{"formula": "RuRhAl2", "sg": "P2/m", "xc": "SCAN", "density of states N(E) averaged over approximately EF ± 0.4 eV [states/eV per atom]": 0.327}
{"formula": "L12 ScPt3", "sg": "Pm-3m", "xc": "DFT (PBEsol)", "density of states N(E) averaged over approximately EF ± 0.4 eV [states/eV per atom]": 0.607}
{"formula": "monoclinic NbTa2C3", "sg": "C2/c, No. 15", "xc": "DFT (PBE)", "density of states N(E) averaged over approximately EF ± 0.4 eV [states/eV per atom]": 0.338, "configurational energy (Immm ordering taken as zero) [meV per atom]": 0.403}
{"formula": "trigonal Nb3WS7Se", "sg": "P3m1, No. 156", "case": "(0001) in-plane biaxial strain of +1%", "xc": "DFT (LDA)", "remark": "doubtful", "density of states N(E) averaged over approximately EF ± 0.4 eV [states/eV per atom]": 0.538}
{"formula": "CdSe", "sg": "Fm-3m", "case": "started as rocksalt", "xc": "DFT (LDA)", "remark": "doubtful", "density of states N(E) averaged over approximately EF ± 0.4 eV [states/eV per atom]": 0.199}
{"formula": "hexagonal W3TiC2", "sg": "P63/mmc, No. 194", "xc": "BLYP", "density of states N(E) averaged over approximately EF ± 0.4 eV [states/eV per atom]": 0.790}
{"formula": "cubic MoPbO3", "sg": "Pm-3m, No. 221", "case": "in the PbBiO3 lattice", "xc": "DFT (r2SCAN)", "density of states N(E) averaged over approximately EF ± 0.4 eV [states/eV per atom]": 0.621}
{"formula": "tetragonal PdCo2RuSi8", "sg": "P4/mmm, No. 123", "xc": "DFT (PBE)", "density of states N(E) averaged over approximately EF ± 0.4 eV [states/eV per atom]": 0.330}
{"formula": "MnNi3Al2", "sg": "P4/mmm", "xc": "DFT (PBEsol)", "density of states N(E) averaged over approximately EF ± 0.4 eV [states/eV per atom]": 0.582, "spin polarisation of the electronic states near the Fermi level [%]": -18.41, "largest local spin magnetic moment μ_spin [Bohr magnetons]": 3.382}
{"formula": "trigonal MoTaS2Se2", "sg": "P3m1, No. 156", "xc": "WC", "density of states N(E) averaged over approximately EF ± 0.4 eV [states/eV per atom]": 0.354}
{"formula": "TiAl3C3", "sg": "P63/mmc", "case": "+2% biaxial strain in the (0001) plane", "xc": "DFT (PBE)", "remark": "doubtful: the average over energy may be far from the value at the Fermi level itself, and can even change the other way", "density of states N(E) averaged over approximately EF ± 0.4 eV [states/eV per atom]": 0.237}
{"formula": "monoclinic Ga6NSb5", "sg": "Cm, No. 8", "xc": "PBE+D3", "density of states N(E) averaged over approximately EF ± 0.4 eV [states/eV per atom]": 0.200}
{"formula": "orthorhombic Pt2VSi3", "sg": "Pmc21, No. 26", "xc": "DFT (LDA)", "density of states N(E) averaged over approximately EF ± 0.4 eV [states/eV per atom]": 0.325}
{"formula": "monoclinic Cd3S2Te", "sg": "C2/m, No. 12", "case": "under +0.75% shear between [010] and [100]", "xc": "DFT (PBE)", "density of states N(E) averaged over approximately EF ± 0.4 eV [states/eV per atom]": 0.140}
{"formula": "VZr3SSe7", "sg": "P3m1", "case": "on the lattice of HfZr3SSe7", "xc": "PBE+D3(BJ)", "density of states N(E) averaged over approximately EF ± 0.4 eV [states/eV per atom]": 0.341, "spin polarisation of the electronic states near the Fermi level [%]": 55.98, "largest local spin magnetic moment μ_spin [Bohr magnetons]": 1.310}
{"formula": "orthorhombic NbLi2Se2", "sg": "Fmm2, No. 42", "xc": "DFT (r2SCAN)", "density of states N(E) averaged over approximately EF ± 0.4 eV [states/eV per atom]": 0.633, "total energy with respect to the P-4m2 configuration with 67% unlike-atom pairs [meV per atom]": -85.52}
{"formula": "monoclinic MoWN2", "sg": "C2/m, No. 12", "case": "uniaxially strained by -1% along [010]", "xc": "DFT (PBE)", "remark": "doubtful: the average over energy may be far from the value at the Fermi level itself, and can even change the other way", "density of states N(E) averaged over approximately EF ± 0.4 eV [states/eV per atom]": 0.458}
{"formula": "V2W2Se7Te", "sg": "P3m1", "xc": "DFT (LDA)", "density of states N(E) averaged over approximately EF ± 0.4 eV [states/eV per atom]": 0.431}
{"formula": "NbMoN2", "sg": "P3m1", "xc": "DFT (PBE)", "density of states N(E) averaged over approximately EF ± 0.4 eV [states/eV per atom]": 0.394}
{"formula": "rhombohedral ZrHfAl4C5", "sg": "R3m, No. 160", "case": "(11-20) in-plane biaxial strain of -2%", "xc": "DFT (r2SCAN)", "density of states N(E) averaged over approximately EF ± 0.4 eV [states/eV per atom]": 0.137}
{"formula": "AuCu5Sn4Bi2", "sg": "Cm", "case": "-2.25% biaxial strain in the (001) plane", "xc": "SCAN", "density of states N(E) averaged over approximately EF ± 0.4 eV [states/eV per atom]": 0.363}
{"formula": "tetragonal V4TiSi3", "sg": "I4/mcm, No. 140", "case": "(001) in-plane biaxial strain of +1.5%", "xc": "DFT (LDA)", "remark": "doubtful: the average over energy may be far from the value at the Fermi level itself, and can even change the other way", "density of states N(E) averaged over approximately EF ± 0.4 eV [states/eV per atom]": 0.852}
{"formula": "hexagonal AlRu3HfN3", "sg": "P-6m2, No. 187", "xc": "DFT (PBE)", "density of states N(E) averaged over approximately EF ± 0.4 eV [states/eV per atom]": 0.466}
{"formula": "tetragonal NbHfO4", "sg": "I41/amd, No. 141", "xc": "DFT (PBE)", "remark": "doubtful: the average over energy may be far from the value at the Fermi level itself, and can even change the other way", "density of states N(E) averaged over approximately EF ± 0.4 eV [states/eV per atom]": 0.623}
{"formula": "tetragonal WTa3Si4C8", "sg": "I-4m2, No. 119", "xc": "DFT (PBEsol)", "density of states N(E) averaged over approximately EF ± 0.4 eV [states/eV per atom]": 0.533}
{"formula": "tetragonal Fe2Ba3O5Te", "sg": "P4/mmm, No. 123", "xc": "r²SCAN+rVV10", "density of states N(E) averaged over approximately EF ± 0.4 eV [states/eV per atom]": 0.306, "spin polarisation of the electronic states near the Fermi level [%]": -48.58, "largest local spin magnetic moment μ_spin [Bohr magnetons]": 3.873}
{"formula": "spinel iron thiochromite", "case": "(001) in-plane biaxial strain of -1%", "xc": "DFT (PBE)", "remark": "not the ground state; doubtful", "density of states N(E) averaged over approximately EF ± 0.4 eV [states/eV per atom]": 0.657, "spin polarisation of the electronic states near the Fermi level [%]": -37.90}
{"formula": "hexagonal TaTi2C2Si", "sg": "P63mc, No. 186", "xc": "PW91", "density of states N(E) averaged over approximately EF ± 0.4 eV [states/eV per atom]": 0.308}
{"formula": "rhombohedral PbMo6S8", "sg": "R-3, No. 148", "case": "(0001) in-plane biaxial strain of +1.5%", "xc": "DFT (PBEsol)", "remark": "doubtful", "density of states N(E) averaged over approximately EF ± 0.4 eV [states/eV per atom]": 0.492}
{"formula": "hexagonal Co2Rh", "sg": "P-6m2, No. 187", "xc": "WC", "density of states N(E) averaged over approximately EF ± 0.4 eV [states/eV per atom]": 1.144, "spin polarisation of the electronic states near the Fermi level [%]": -26.21, "largest local spin magnetic moment μ_spin [Bohr magnetons]": 1.966}
{"formula": "Sb", "sg": "Pm-3m", "xc": "DFT (LDA)", "remark": "doubtful", "density of states N(E) averaged over approximately EF ± 0.4 eV [states/eV per atom]": 0.498}
{"formula": "tetragonal Ni2ZnO4", "sg": "I41/a, No. 88", "xc": "DFT (LDA)", "density of states N(E) averaged over approximately EF ± 0.4 eV [states/eV per atom]": 0.549, "spin polarisation of the electronic states near the Fermi level [%]": 78.18, "largest local spin magnetic moment μ_spin [Bohr magnetons]": 0.723}